Relaxed structures from a DFT study of the etch step CH2F2(g) → CH2F (on 1 Cu) + F (on 1 Cu), with the surface's Cu-Cu and Cu-Cu formed (CH2F2 breaking its C-F bond) on bare Cu2O(111)

They can include metastable forms, forms that only their symmetry keeps from distorting, and reference structures, such as a clean host or a free molecule. Many lattices were held, and may come from another functional. Learned potentials proposed many of the starting structures, and made any amorphous part.

A slab (1 C, 64 Cu, 2 F, 2 H and 32 O atoms), relaxed in r2SCAN+rVV10 with the first 48 atoms held:
101
Lattice="11.9648 0 0 -5.9824 10.3618 0 0 0 25" pbc="T T F"
O 3.5 1.739 6
O 9.482 1.739 6
O 0.509 6.92 6
O 6.491 6.92 6
Cu -1.04 2.603 6.627
Cu 4.942 2.603 6.627
Cu -4.031 7.784 6.627
Cu 1.951 7.784 6.627
Cu 3.378 0.077 6.687
Cu 9.361 0.077 6.687
Cu 2.124 2.662 6.716
Cu 8.107 2.662 6.716
Cu 0.387 5.258 6.687
Cu 6.369 5.258 6.687
Cu -0.867 7.843 6.716
Cu 5.116 7.843 6.716
O 0.505 3.472 7.111
O 6.487 3.472 7.111
O -2.486 8.653 7.111
O 3.496 8.653 7.111
Cu -2.011 4.684 7.224
Cu 3.971 4.684 7.224
Cu -5.002 9.865 7.224
Cu 0.98 9.865 7.224
O -0.15 0.395 8.472
O 5.833 0.395 8.472
O -3.141 5.576 8.472
O 2.841 5.576 8.472
Cu 0.05 3.676 8.914
Cu 6.032 3.676 8.914
Cu -2.941 8.857 8.914
Cu 3.041 8.857 8.914
Cu 1.334 1.229 9.211
Cu 4.325 1.218 9.158
Cu 7.316 1.229 9.211
Cu 10.307 1.218 9.158
Cu -1.658 6.41 9.211
Cu 1.334 6.399 9.158
Cu 4.325 6.41 9.211
Cu 7.316 6.399 9.158
Cu 2.772 3.872 9.252
Cu 8.754 3.872 9.252
Cu -0.219 9.053 9.252
Cu 5.763 9.053 9.252
O 2.842 2.11 9.836
O 8.824 2.11 9.836
O -0.149 7.291 9.836
O 5.833 7.291 9.836
O -0.239 3.741 10.746
O 5.737 3.823 10.739
O -3.243 9.003 10.741
O 2.72 8.966 10.734
Cu -1.723 4.697 11.301
Cu 1.278 4.678 11.278
Cu 1.242 9.935 11.299
Cu -0.248 2.018 11.44
Cu 5.742 2.106 11.444
Cu 7.235 4.718 11.381
Cu 2.74 7.25 11.44
Cu -3.194 7.285 11.445
Cu -4.743 9.839 11.447
Cu -1.755 9.903 11.378
Cu 4.254 4.678 11.456
Cu 4.233 9.766 11.451
Cu 8.712 1.841 11.67
Cu 2.753 1.968 11.666
Cu -0.248 6.978 11.669
Cu 5.816 7.196 11.663
O 11.683 0.3 12.143
O 5.72 0.377 12.086
O 2.739 5.525 12.102
O 8.761 5.546 12.057
Cu -0.029 9.318 13.323
Cu 8.952 4.211 13.383
O 8.55 1.389 13.482
O 2.719 1.814 13.514
O -0.352 6.428 13.469
O 5.835 7.126 13.502
Cu 2.141 4.522 13.599
Cu 5.85 5.293 13.745
Cu 7.164 2.576 13.797
Cu 4.233 2.847 13.773
Cu 4.146 7.813 13.775
Cu -4.545 8.01 13.803
Cu 2.781 0.004 13.86
Cu -1.695 7.635 13.867
Cu 2.458 9.945 13.874
Cu 6.03 10.241 13.938
Cu -0.394 4.658 14.008
Cu 1.157 7.363 13.982
Cu 10.078 2.227 14.064
Cu 1.091 2.427 14.087
O 5.779 3.595 14.333
O -3.015 8.684 14.486
O 2.586 8.28 14.573
O -0.452 3.022 14.796
F 5.805 10.105 15.976
H 6.004 8.128 16.353
H 4.293 8.82 16.39
C 5.345 8.946 16.658
F 5.487 9.207 17.963

A slab (1 C, 64 Cu, 2 F, 2 H and 32 O atoms), relaxed in r2SCAN+rVV10 with the first 48 atoms held:
101
Lattice="11.9648 0 0 -5.9824 10.3618 0 0 0 25" pbc="T T F"
O 3.5 1.739 6
O 9.482 1.739 6
O 0.509 6.92 6
O 6.491 6.92 6
Cu -1.04 2.603 6.627
Cu 4.942 2.603 6.627
Cu -4.031 7.784 6.627
Cu 1.951 7.784 6.627
Cu 3.378 0.077 6.687
Cu 9.361 0.077 6.687
Cu 2.124 2.662 6.716
Cu 8.107 2.662 6.716
Cu 0.387 5.258 6.687
Cu 6.369 5.258 6.687
Cu -0.867 7.843 6.716
Cu 5.116 7.843 6.716
O 0.505 3.472 7.111
O 6.487 3.472 7.111
O -2.486 8.653 7.111
O 3.496 8.653 7.111
Cu -2.011 4.684 7.224
Cu 3.971 4.684 7.224
Cu -5.002 9.865 7.224
Cu 0.98 9.865 7.224
O -0.15 0.395 8.472
O 5.833 0.395 8.472
O -3.141 5.576 8.472
O 2.841 5.576 8.472
Cu 0.05 3.676 8.914
Cu 6.032 3.676 8.914
Cu -2.941 8.857 8.914
Cu 3.041 8.857 8.914
Cu 1.334 1.229 9.211
Cu 4.325 1.218 9.158
Cu 7.316 1.229 9.211
Cu 10.307 1.218 9.158
Cu -1.658 6.41 9.211
Cu 1.334 6.399 9.158
Cu 4.325 6.41 9.211
Cu 7.316 6.399 9.158
Cu 2.772 3.872 9.252
Cu 8.754 3.872 9.252
Cu -0.219 9.053 9.252
Cu 5.763 9.053 9.252
O 2.842 2.11 9.836
O 8.824 2.11 9.836
O -0.149 7.291 9.836
O 5.833 7.291 9.836
O -0.21 3.822 10.743
O 5.712 3.802 10.727
O 2.734 8.918 10.743
O -3.256 8.993 10.738
Cu -1.734 4.715 11.294
Cu 1.323 4.689 11.349
Cu 7.209 4.711 11.339
Cu 1.252 9.884 11.304
Cu -0.239 2.101 11.421
Cu 5.729 2.087 11.432
Cu -3.246 7.277 11.449
Cu 4.242 9.801 11.367
Cu -4.731 9.863 11.446
Cu -1.772 9.907 11.369
Cu 4.243 4.641 11.486
Cu 2.775 7.209 11.454
Cu 8.717 1.805 11.665
Cu 2.733 2.029 11.667
Cu -0.352 6.993 11.658
Cu 5.743 7.166 11.676
O 5.736 0.352 12.05
O 11.685 0.364 12.048
O 8.724 5.527 12.032
O 2.775 5.519 12.187
Cu 8.872 4.144 13.322
Cu -0.106 9.32 13.323
O 8.587 1.26 13.455
O 2.675 1.965 13.509
O -0.579 6.461 13.45
O 5.775 6.989 13.51
Cu 5.959 5.152 13.681
Cu 2.759 0.143 13.773
Cu 7.213 2.431 13.818
Cu 4.295 2.814 13.752
Cu 1.945 4.828 13.782
Cu -1.852 7.725 13.849
Cu 7.304 7.995 13.796
Cu 2.467 9.814 13.832
Cu 5.49 10.107 13.758
Cu -0.555 4.712 14.035
Cu 0.982 7.284 13.962
Cu 10.055 2.198 14.062
Cu 1.04 2.582 14.054
Cu 4.129 7.559 14.167
O 5.863 3.481 14.346
O -3.159 8.817 14.38
O 2.45 8.144 14.529
O -0.525 3.075 14.793
F 5.192 9.291 15.32
F 3.063 5.457 15.655
C 4.038 6.446 15.769
H 5.008 5.961 15.899
H 3.739 7.152 16.541

A slab (1 C, 64 Cu, 2 F, 2 H and 32 O atoms), relaxed in r2SCAN+rVV10 with the first 48 atoms held:
101
Lattice="11.9648 0 0 -5.9824 10.3618 0 0 0 25" pbc="T T F"
O 3.5 1.739 6
O 9.482 1.739 6
O 0.509 6.92 6
O 6.491 6.92 6
Cu -1.04 2.603 6.627
Cu 4.942 2.603 6.627
Cu -4.031 7.784 6.627
Cu 1.951 7.784 6.627
Cu 3.378 0.077 6.687
Cu 9.361 0.077 6.687
Cu 2.124 2.662 6.716
Cu 8.107 2.662 6.716
Cu 0.387 5.258 6.687
Cu 6.369 5.258 6.687
Cu -0.867 7.843 6.716
Cu 5.116 7.843 6.716
O 0.505 3.472 7.111
O 6.487 3.472 7.111
O -2.486 8.653 7.111
O 3.496 8.653 7.111
Cu -2.011 4.684 7.224
Cu 3.971 4.684 7.224
Cu -5.002 9.865 7.224
Cu 0.98 9.865 7.224
O -0.15 0.395 8.472
O 5.833 0.395 8.472
O -3.141 5.576 8.472
O 2.841 5.576 8.472
Cu 0.05 3.676 8.914
Cu 6.032 3.676 8.914
Cu -2.941 8.857 8.914
Cu 3.041 8.857 8.914
Cu 1.334 1.229 9.211
Cu 4.325 1.218 9.158
Cu 7.316 1.229 9.211
Cu 10.307 1.218 9.158
Cu -1.658 6.41 9.211
Cu 1.334 6.399 9.158
Cu 4.325 6.41 9.211
Cu 7.316 6.399 9.158
Cu 2.772 3.872 9.252
Cu 8.754 3.872 9.252
Cu -0.219 9.053 9.252
Cu 5.763 9.053 9.252
O 2.842 2.11 9.836
O 8.824 2.11 9.836
O -0.149 7.291 9.836
O 5.833 7.291 9.836
O -0.242 3.753 10.747
O 5.766 3.828 10.739
O 2.713 8.939 10.734
O -3.26 9.038 10.738
Cu -1.721 4.715 11.304
Cu 1.29 4.654 11.294
Cu 1.236 9.915 11.289
Cu -0.267 2.031 11.437
Cu 5.755 2.115 11.448
Cu 7.249 4.756 11.362
Cu 2.76 7.219 11.426
Cu -3.211 7.325 11.447
Cu 4.22 9.752 11.447
Cu -4.761 9.869 11.448
Cu -1.765 9.919 11.384
Cu 4.278 4.662 11.461
Cu 8.724 1.803 11.668
Cu 2.774 2.059 11.667
Cu -0.308 7.021 11.671
Cu 5.804 7.211 11.668
O -3.195 5.584 12.046
O 11.652 0.313 12.136
O 5.724 0.381 12.071
O 2.759 5.497 12.098
Cu 8.886 4.226 13.356
Cu -0.002 9.371 13.354
O 8.59 1.316 13.479
O 2.727 2.028 13.513
O -0.51 6.541 13.482
O 5.837 7.145 13.508
Cu 1.949 4.864 13.692
Cu 2.764 0.205 13.813
Cu 7.229 2.524 13.819
Cu 4.325 2.927 13.761
Cu 5.924 5.31 13.753
Cu 4.134 7.764 13.836
Cu -4.591 8.116 13.8
Cu 0.094 0.057 13.939
Cu -1.801 7.804 13.861
Cu 2.459 9.874 13.884
Cu 10.075 2.256 14.039
Cu -0.513 4.772 14.02
Cu 1.072 7.346 13.998
Cu 1.075 2.618 14.055
O 5.895 3.607 14.345
O -3.099 8.89 14.486
O 2.54 8.202 14.573
O -0.5 3.125 14.779
F 5.972 10.21 15.988
H -4.139 9.485 16.356
F 1.654 1.071 16.793
C -4.841 10.188 16.811
H -5.2 9.946 17.811

A slab (1 C, 64 Cu, 2 F, 2 H and 32 O atoms), relaxed in r2SCAN+rVV10 with the first 48 atoms held:
101
Lattice="11.9648 0 0 -5.9824 10.3618 0 0 0 25" pbc="T T F"
O 3.5 1.739 6
O 9.482 1.739 6
O 0.509 6.92 6
O 6.491 6.92 6
Cu -1.04 2.603 6.627
Cu 4.942 2.603 6.627
Cu -4.031 7.784 6.627
Cu 1.951 7.784 6.627
Cu 3.378 0.077 6.687
Cu 9.361 0.077 6.687
Cu 2.124 2.662 6.716
Cu 8.107 2.662 6.716
Cu 0.387 5.258 6.687
Cu 6.369 5.258 6.687
Cu -0.867 7.843 6.716
Cu 5.116 7.843 6.716
O 0.505 3.472 7.111
O 6.487 3.472 7.111
O -2.486 8.653 7.111
O 3.496 8.653 7.111
Cu -2.011 4.684 7.224
Cu 3.971 4.684 7.224
Cu -5.002 9.865 7.224
Cu 0.98 9.865 7.224
O -0.15 0.395 8.472
O 5.833 0.395 8.472
O -3.141 5.576 8.472
O 2.841 5.576 8.472
Cu 0.05 3.676 8.914
Cu 6.032 3.676 8.914
Cu -2.941 8.857 8.914
Cu 3.041 8.857 8.914
Cu 1.334 1.229 9.211
Cu 4.325 1.218 9.158
Cu 7.316 1.229 9.211
Cu 10.307 1.218 9.158
Cu -1.658 6.41 9.211
Cu 1.334 6.399 9.158
Cu 4.325 6.41 9.211
Cu 7.316 6.399 9.158
Cu 2.772 3.872 9.252
Cu 8.754 3.872 9.252
Cu -0.219 9.053 9.252
Cu 5.763 9.053 9.252
O 2.842 2.11 9.836
O 8.824 2.11 9.836
O -0.149 7.291 9.836
O 5.833 7.291 9.836
O -0.242 3.759 10.746
O 5.756 3.828 10.738
O 2.707 8.949 10.733
O -3.252 9.029 10.739
Cu -1.726 4.712 11.305
Cu 1.289 4.665 11.29
Cu 1.231 9.923 11.297
Cu -0.264 2.034 11.428
Cu 5.75 2.114 11.449
Cu 7.242 4.745 11.369
Cu 2.751 7.231 11.43
Cu -3.206 7.314 11.447
Cu 4.216 9.761 11.44
Cu -4.754 9.861 11.445
Cu -1.76 9.916 11.386
Cu 4.27 4.668 11.46
Cu 8.722 1.814 11.67
Cu 2.768 2.041 11.667
Cu -0.302 7.015 11.67
Cu 5.799 7.208 11.666
O 11.658 0.313 12.12
O 5.72 0.385 12.083
O 2.755 5.509 12.1
O -3.202 5.574 12.053
Cu 8.905 4.23 13.376
Cu -0.006 9.371 13.364
O 8.583 1.338 13.482
O 2.721 1.999 13.515
O -0.49 6.525 13.48
O 5.825 7.151 13.507
Cu 1.976 4.809 13.683
Cu 5.905 5.316 13.744
Cu 2.754 0.182 13.843
Cu 7.218 2.543 13.815
Cu 4.304 2.926 13.758
Cu 4.12 7.775 13.823
Cu -4.585 8.109 13.76
Cu 0.069 0.046 13.925
Cu -1.787 7.783 13.862
Cu 2.455 9.899 13.893
Cu -0.496 4.758 14.025
Cu 1.08 7.352 13.997
Cu 10.078 2.253 14.051
Cu 1.075 2.589 14.069
O 5.873 3.615 14.336
O -3.095 8.858 14.479
O 2.538 8.223 14.575
O -0.491 3.114 14.791
F 5.9 10.27 15.956
H 5.844 8.298 16.4
H -4.475 9.13 16.477
C 6.422 9.175 16.701
F 6.199 9.47 17.987

A slab (64 Cu and 32 O atoms), relaxed in r2SCAN+rVV10 with the first 48 atoms held:
96
Lattice="11.9648 0 0 -5.9824 10.3618 0 0 0 25" pbc="T T F"
O 3.5 1.739 6
O 9.482 1.739 6
O 0.509 6.92 6
O 6.491 6.92 6
Cu -1.04 2.603 6.627
Cu 4.942 2.603 6.627
Cu -4.031 7.784 6.627
Cu 1.951 7.784 6.627
Cu 3.378 0.077 6.687
Cu 9.361 0.077 6.687
Cu 2.124 2.662 6.716
Cu 8.107 2.662 6.716
Cu 0.387 5.258 6.687
Cu 6.369 5.258 6.687
Cu -0.867 7.843 6.716
Cu 5.116 7.843 6.716
O 0.505 3.472 7.111
O 6.487 3.472 7.111
O -2.486 8.653 7.111
O 3.496 8.653 7.111
Cu -2.011 4.684 7.224
Cu 3.971 4.684 7.224
Cu -5.002 9.865 7.224
Cu 0.98 9.865 7.224
O -0.15 0.395 8.472
O 5.833 0.395 8.472
O -3.141 5.576 8.472
O 2.841 5.576 8.472
Cu 0.05 3.676 8.914
Cu 6.032 3.676 8.914
Cu -2.941 8.857 8.914
Cu 3.041 8.857 8.914
Cu 1.334 1.229 9.211
Cu 4.325 1.218 9.158
Cu 7.316 1.229 9.211
Cu 10.307 1.218 9.158
Cu -1.658 6.41 9.211
Cu 1.334 6.399 9.158
Cu 4.325 6.41 9.211
Cu 7.316 6.399 9.158
Cu 2.772 3.872 9.252
Cu 8.754 3.872 9.252
Cu -0.219 9.053 9.252
Cu 5.763 9.053 9.252
O 2.842 2.11 9.836
O 8.824 2.11 9.836
O -0.149 7.291 9.836
O 5.833 7.291 9.836
O -0.259 3.784 10.729
O 5.763 3.785 10.747
O 2.747 8.92 10.74
O -3.25 8.971 10.741
Cu 1.275 4.705 11.249
Cu -1.749 4.736 11.283
Cu -4.77 9.886 11.293
Cu -1.735 9.853 11.344
Cu 1.275 9.89 11.315
Cu -0.255 2.055 11.405
Cu 5.765 2.056 11.44
Cu 4.286 4.672 11.435
Cu 7.247 4.686 11.422
Cu 4.244 9.763 11.444
Cu 2.765 7.201 11.452
Cu -3.189 7.255 11.453
Cu 2.852 1.843 11.675
Cu 8.725 1.849 11.668
Cu -0.192 6.939 11.671
Cu 5.838 7.162 11.668
O 5.741 0.318 12.075
O 11.683 0.337 12.101
O 2.76 5.474 12.113
O 8.748 5.536 12.13
Cu 2.388 4.057 13.324
Cu -0.118 9.205 13.278
Cu 9.112 4.156 13.39
O -0.183 6.252 13.438
O 2.938 1.382 13.495
O 8.608 1.429 13.486
O 5.885 7.038 13.512
Cu -5.519 9.871 13.65
Cu 4.334 2.555 13.8
Cu 7.2 2.577 13.796
Cu 5.834 5.211 13.767
Cu 4.248 7.826 13.813
Cu 2.506 9.98 13.835
Cu -0.193 4.45 13.903
Cu 1.248 7.335 13.891
Cu 1.309 2.061 14.017
Cu 10.221 2.145 13.994
Cu -1.565 7.363 13.954
Cu 7.492 7.744 14.022
Cu -3.023 9.966 13.991
O 5.76 3.511 14.345
O 2.636 8.306 14.478
O -0.204 2.795 14.654
O -2.903 8.308 14.695
